compound; symmetry; theory; mean Bader charge (Mg) [e]; mean Bader charge (Pd) [e]; mean Bader charge (Au) [e]
Mg3Pd12Au; P4/mmm; DFT-r2SCAN; 1.62; -0.39; -0.15